DFT results

Within DFT-PBE, TiIrP (F4̄3m) is found to have a volume per atom of 16.3 Å3/atom.